First-principles data

According to hybrid DFT (HSE06), an N dangling bond (backed by three Ga) with added H near the interface of Si3N4 on GaN(1-100) (1.1 Å into the GaN from interface 2) (remark: one site in one model; a lower structure may be missing; not checked against measurements) has a hydrogen binding energy relative to the interstitial 5.3 Å inside GaN, with the Fermi level at the valence band maximum of GaN (positive if bound) of 1.77 eV, an Eb (positive = bound) vs. H_i at 5.3 Å depth in GaN, EF = (EV + EC)/2 of GaN of 3.33 eV and a H trapping energy relative to the H interstitial 5.3 Å into GaN (positive = bound), EF = EC of GaN of 2.50 eV.